Simulation summary

intermetallic Pd4Au4In (I4/mmm, no. 139) by r²SCAN -> cell volume per atom 16.6 Å^3/atom
cerium yttrium iodide CeY2I6 (C2/m, no. 12) by r²SCAN+rVV10 -> cell volume per atom 37.6 Å^3/atom
intermetallic YZrIn2 (Pmmm, no. 47) by r²SCAN -> cell volume per atom 24.0 Å^3/atom
intermetallic BaMgPd2Ga2 (P-3m1, no. 164) by r²SCAN -> cell volume per atom 21.9 Å^3/atom
calcium indium arsenide CaInAs (P4/nmm, no. 129) by r²SCAN+rVV10 -> cell volume per atom 26.8 Å^3/atom
CaAlF6 (Fm-3m) by r²SCAN -> cell volume per atom 16.4 Å^3/atom
KTbP4O12 (P21) by r²SCAN -> cell volume per atom 13.2 Å^3/atom
Cs3WF8 (I-42m) by r²SCAN+U -> cell volume per atom 19.2 Å^3/atom
gold antimonide Au3Sb (Pnma, no. 62) by r²SCAN -> cell volume per atom 20.8 Å^3/atom
Pd2PtAs (Cmcm) by r²SCAN -> cell volume per atom 15.6 Å^3/atom
AgIn6Ga2 (C2/m) by r²SCAN -> cell volume per atom 24.0 Å^3/atom
Zr4NbRu5 (P4/mmm) by r²SCAN -> cell volume per atom 17.0 Å^3/atom